First-principles data

[PBE] GeSi₃O₈ (P-4), under biaxial strain of +0.8% in the (001) plane (remark: doubtful): hole eff. mass (directional harmonic avg.) = 5.203 m0
[LDA] HfZr (P-6m2), under biaxial strain of +1% in the (0001) plane: lowest optical phonon frequency at Γ (imaginary shown as negative) = 75.88 1/cm
[revPBE] rock-salt lanthanum arsenide (remark: without LO-TO splitting): ω_max(Γ) = 119 1/cm
[vdW-DF-cx] wurtzite indium(III) nitride (P6₃mc), +3% uniaxial deformation along [0001]: elastic strain energy = 7.267 meV atom⁻¹, longitudinal stress in uniaxial tension (+) or compression (−) = 4.926 GPa